(11-20)-oriented Pb2SnSTe2 surface (P3m1, no. 156), slab thickness = 8.8 Å by MS1 (remark: doubtful: it includes the strain energy of another functional's geometry) → surface energy per unit area 0.20 J m-2
(100)-oriented Sr2CuGaO3S surface (P4/nmm, no. 129), slab thickness = 5.8 Å by r2SCAN+D4 (remark: doubtful: it includes the strain energy of another functional's geometry) → surface energy per unit area 1.14 J m-2
WRu2Zn (P4/mmm), (110) surface, 6.5 Å film by vdW-DF3-opt1 (remark: doubtful: it includes the strain energy of another functional's geometry) → surface energy per unit area 2.66 J m-2
(100)-oriented BaAuAl2Ge surface (I4mm, no. 107), slab thickness = 11.1 Å by SOGGA (remark: doubtful: it includes the strain energy of another functional's geometry) → surface energy per unit area 0.99 J m-2
(001)-oriented InGa2AlS6 surface (C2/c, no. 15), slab thickness = 6.2 Å by SevenNet-l3i5+D3(BJ) (machine-learned potential) → surface energy per unit area 0.53 J m-2
(010)-oriented BaAgBiTe3 surface (P2_1/m, no. 11), slab thickness = 4.5 Å by HSE06 → surface energy per unit area 0.30 J m-2
(001)-oriented SrPdSi surface (P2_13, no. 198), slab thickness = 6.5 Å by LDA (remark: doubtful: it includes the strain energy of another functional's geometry) → surface energy per unit area 1.22 J m-2
(110)-oriented CoNiCuAl surface (F-43m, no. 216), slab thickness = 4.0 Å by MACE-MPA-0 (machine-learned potential) → surface energy per unit area 1.80 J m-2